| crystal | space group | system | theory | result |
|---|---|---|---|---|
| Yb4Mg4Fe3H22 | P-43m | - | r²SCAN | formation energy per atom -0.48 eV per atom |
| Ba5 O10 Sb2 | Cmc21 | - | HSE06 | high-frequency dielectric constant 3.60; refractive index (RI) 1.90; birefringence magnitude 0.079; optical reflectivity at photon energies below Eg 0.096; high-frequency polarizability α∞ 32.3 Å³ per formula unit |
| Ho3CuGeS7 | P63 | at 600 K | r²SCAN | lattice thermal conductivity along the a axis 0.99 W m⁻¹ K⁻¹; b-axis lattice thermal conductivity 0.99 W m⁻¹ K⁻¹; κL along c 1.1 W m⁻¹ K⁻¹ |
| In4 S3 | Pnnm | at T = 300 K | r²SCAN+rVV10 | single-grain lattice thermal conductivity κl (a axis, 100 nm grain) 0.47 W m⁻¹ K⁻¹; lattice thermal conductivity along the b axis within a single 100 nm grain 0.47 W m⁻¹ K⁻¹; lattice thermal conductivity along the c axis within a single 100 nm grain 1.0 W m⁻¹ K⁻¹ |